Calculated properties

| Crystal | Symmetry | System | Theory | Remark | Result |
|---|---|---|---|---|---|
| the gas-phase reaction RhF3 + H2 → RhHF2 + HF | - | - | r2SCAN-D4//PBE0-D3(BJ) | not checked against measurements | reaction enthalpy at 298 K -66.3 kJ/mol |
| 4H-silicon carbide | P63mc | B in an interstitial position (B_i), 4H polytype, charge 0, spin 1/2, about Cs symmetry, nucleus: C with 4 Si at 1.88 to 1.91 Å, 2.99 Å from the atom with the most spin | HSE06 | this charge is never the stable one | isotropic HFCC for ¹³C 11.0 MHz; anisotropic ¹³C HFC A_aniso (A∥ = A_iso + 2A_aniso) 0.97 MHz; local spin population from Voronoi analysis 0.008 electrons; l = 0 projected spin population in the atom's PAW sphere 0.002 electrons; p-orbital spin population in the atom's PAW sphere 0.002 electrons |
| Si27C18O45H54 model of porous organosilicate glass (SiCOH) with two methyls for every three silicon atoms | - | reaction Si-CH3 + H2 → Si-H + CH4 of one molecule with one Si-CH3 bond, for the bond that gave the lowest TS in the search | PBE0-D3(BJ) on r2SCAN+rVV10 geometries | barely checked against measurements; the glass is a bond-switching model; probably about 0.2 eV too low, to judge by coupled cluster on molecules | ΔE‡ relative to the molecule's lowest minimum beside the bond 3.01 eV |
| rock salt Al0.67Sc0.33N with Gd on 12.5% of the cation sites | - | stress-free, one quasi-random Al26Sc16Gd6N48 cell | PBEsol | the same calculation in r2SCAN+rVV10 missed its lab check | energy above the wurtzite phase 98.2 meV per formula unit |
| an isolated pair of neutral Ru and Xe atoms | - | lowest electronic state found, head-on collision, by centre-of-mass energy | scalar-relativistic PBE0 | not checked against measurements | closest-approach distance at 1 eV 2.338 Å; closest-approach distance at 3 eV 2.061 Å; closest-approach distance at 10 eV 1.790 Å; closest-approach distance at 30 eV 1.528 Å; closest-approach distance at 100 eV 1.239 Å; closest-approach distance at 300 eV 0.979 Å |
| Ti adatom on free-standing 1L 1H-MoTe2 with one top-face Te atom exchanged for O | - | as adsorbed, incident from above, supercell with 63 atoms in the sheet | r2SCAN+rVV10 | - | HOMO energy referenced to vacuum at the atom-bearing face -4.79 eV; energy of the lowest unoccupied state referenced to the atom-side vacuum level -4.39 eV |
| Al6 Re1 | Cmcm | vacancy on the Re sublattice (V_Re) | PBEsol + defect scattering theory | not checked against measurements; only the initial slope, as a whole at.% may add far less | average residual resistivity per at.% over crystal directions, dilute limit 88.9 μΩ cm per at.% |
| CH2OH(ads) → CH2(ads) + OH(ads) on NiSi2(111) with Si termination | - | - | rev-vdW-DF2 | not checked against measurements | reaction energy relative to isolated adsorbed species, without coadsorbate interactions -0.88 eV |
| Si–C bond cleavage by aqueous OH⁻ in the low-k organosilicate cluster model SiF3-CH3 | - | 3 additional explicit H₂O, etchant at 1 mol L⁻¹, associative reaction path | DLPNO-CCSD(T)/CBS//B3LYP-D4 plus ωB97M-V/SMD solvation | this method missed its lab check | Gibbs free energy barrier at 25 °C (largest rise from the reactants or any preceding minimum) 148.3 kJ/mol; log10 k (Eyring, per bond, k in s⁻¹, 25 °C, 1 M etchant) -13.2 |
| dissociation of adsorbed SiH2 into adsorbed SiH and H on Ni/Si-terminated NiSi(010) (b < a < c setting) | - | - | rev-vdW-DF2 | not checked against measurements | reaction energy relative to isolated adsorbed species, without coadsorbate interactions -0.16 eV |
| In2O3 in the amorphous state | - | O atom (of a hydroxyl; neighbours In at 2.25 Å (which has 5 O), In at 2.30 Å (6 O), In at 2.35 Å (6 O); H at 0.996 Å; 1.0 Å from the defect) at interstitial H (charge +1; as a hydroxyl; nearest metals In at 2.6 Å, In at 2.6 Å, In at 2.9 Å, In at 3.0 Å and In at 3.2 Å), broadening = 1 eV, energy calibrated to expt. ZnO peak | r2SCAN with a full core hole | such values missed their lab check; a learned potential made the glass | O K-edge absorption onset at a cross section of 0.25 Mb 533.18 eV; spectral centroid E_c of the oxygen K-edge absorption in the range 528 to 548 eV 538.97 eV; position of the 1st of 3 absorption peaks at the O K edge 534.6 eV; O K-edge absorption peak energy (2nd of 3 peaks) 537.6 eV; O K-edge XANES peak position (peak 3 of 3) 539.5 eV |
| all-amorphous ZrO2-on-Al2O3 stack | - | mean line of the regular Zr atoms inside the amorphous ZrO2 in a stack | PBEsol ΔSCF on HSE06 geometries | one small model of the interface | Zr 3d binding energy relative to gas-phase ZrF4 (solid referenced to the valence band maximum of amorphous ZrO2, gas to the vacuum level) -10.84 eV |